## UNiSi3 (Cmmm), no spin
r2SCAN results
formation energy: -0.39 eV per atom

## Ag2NiF8 (P-1, triclinic)
r2SCAN+U results
volume: 13.4 Å³ per atom

## Cs4CuO4 (P-43m, cubic)
r2SCAN results
formation energy: -0.98 eV per atom

## Tl2SeCl4 (P4/mmm)
r2SCAN+rVV10 results
formation energy: -0.85 eV per atom

## KInF3 (Fm-3m, cubic)
r2SCAN results
magnetic moment: 0.00 μB per atom

## MnNi5CuAl (Immm)
r2SCAN results
density: 8.15 g/cm³
energy above competing phases: 37 meV/atom
cohesive energy: 4.51 eV/atom
states at Fermi level: 0.60 per eV per atom

## EuSc2ThO6 (Pmc2_1, orthorhombic)
r2SCAN results
computed band gap: 0.64 eV

## TiNbZn (P6_3/mmc, hexagonal)
r2SCAN results
volume: 16.3 Å³ per atom

## Li3AlSiO5 (Pna2_1, orthorhombic), non-spin-polarized
r2SCAN results
formation energy: -2.69 eV per atom

## AsCl3 (P2_12_12_1, orthorhombic)
r2SCAN+rVV10 results
volume: 27.4 Å³ per atom

## LiBaLaTe3 (Cmcm, orthorhombic)
PBE results
density: 5.23 g/cm³
energy above competing phases: -7 meV/atom
cohesive energy: 4.04 eV/atom

## AlB3O6 (P-31m)
r2SCAN+rVV10 results
density: 3.44 g/cm³
energy above competing phases: 203 meV/atom
cohesive energy: 6.57 eV/atom